First-principles data

formula	case	functional	remark	result
free-standing ZrO<sub>2</sub> slab (parent phase: monoclinic P21/c, orientation: (100), cation layers: 4)	zero adsorbate coverage	one-shot HSE06 on r2SCAN+rVV10 orbitals and geometries	not checked against measurements; the k-mesh can miss a band edge	average bulk-based EA of the two surfaces 3.20 eV
a-Si<sub>3</sub>N<sub>4</sub> with 4.3 NH<sub>2</sub>/nm² and 4.3 NH/nm²	reaction N-H* + Hf(OtBu)4 → N-Hf(OtBu)3* + tBuOH (Hf(OtBu)4 = tetrakis(tert-butoxo)hafnium), A = 2.33 nm², P = 10 Pa	transition-state theory on optB88-vdW//r2SCAN+rVV10	not checked against measurements; its edge-sharing tetrahedra may be unusually reactive; one patch of a glass that a learned potential made; the slab has a lower form	k<sub>B</sub> T² d ln k<sub>des</sub>/dT for the gaseous product at 250 °C 0.65 eV; log10[k<sub>des</sub>(product) (s⁻¹)] at 250 °C 12.2
gaseous PdF4	name: palladium tetrafluoride	ωB97X-D3(BJ)	-	ZPE 0.205 eV; minimum harmonic frequency ω<sub>min</sub> 80 cm⁻¹; max. harmonic vib. freq. 686 cm⁻¹
the Σ17 (334)[1-10] symmetric tilt grain boundary in fcc Ag	-	r2SCAN meta-GGA	not checked against measurements; a lower structure may exist; the cut leaves faces that lie above the crystal's plain ones; may depend on the cell's size	work of separation of the interface 1.74 J m-2
gaseous HfEt(NMe2)2	name: bis(dimethylamido)(ethyl)hafnium	ωB97M-V//ωB97X-D3(BJ)	-	energy change of the cation on relaxation from the neutral geometry (with rearrangement) -0.49 eV
adsorbed Ta monomer on the p(2×2) buckled-dimer phase of clean Si(100)	-	r2SCAN+rVV10	this method missed its lab check on barriers	E<sub>a</sub> for hopping along the fast-diffusion direction 2.136 eV
atomic nitrogen adsorbate on unpassivated GaAs(110)	adsorbate density 0.74 nm^-2	HSE06-D3//r2SCAN+rVV10	the same calculation in r2SCAN+rVV10 missed its lab check; a bond of the surface opens	adsorption energy (negative if bound) -3.14 eV; adsorption energy using one-half the total energy of free N<sub>2</sub> as the zero 1.76 eV
niobium-doped 2H-WS<sub>2</sub> (P63/mmc) at a doping level of 3.7×10²⁰ atoms/cm³ (2% W-site substitution)	layered bulk, periodic dopants (q = 0), undoped r2SCAN+rVV10 cell, w/o SOC	LAK on r2SCAN+rVV10 geometries	not checked against measurements	zone-folding-corrected Fermi velocity ratio v<sub>F</sub>(doped)/v<sub>F</sub>(undoped band) 0.98; Bloch spectral weight of the unfolded band at the Fermi level E<sub>F</sub> 89 %; Nb-derived fraction of the band at the Fermi level E<sub>F</sub> 4.1 %; pre-doping band weight on the replaced atom at E<sub>F</sub> 1.4 %